* amorphous SiO2 with 4.1×10¹⁴ OH/cm², reaction Ru(tmm)(CO)3 → Ru(tmm)(CO)2* + CO (Ru(tmm)(CO)3 = tricarbonyl(trimethylenemethane)ruthenium) at a full inhibitor layer of acetic acid (bound by AcOH + OH* → C2H3O2* + H2O; 3.4 per nm²), 1.45 nm² supercell, gas pressure 10 Pa: transition-state theory on rev-vdW-DF2//r2SCAN+rVV10 (remark: not checked against measurements; from a constrained structure, not a true saddle; one patch of a glass that a learned potential made; the constraint may raise the top; the slab has a lower form; with estimated vibrations) log10 of the net turnover frequency in s⁻¹ at 150 °C, neglecting competing reactions -21.8, log10 of the net turnover frequency in s⁻¹ at 250 °C, neglecting competing reactions -17.9, log10 of the net turnover frequency in s⁻¹ at 350 °C, neglecting competing reactions -15.3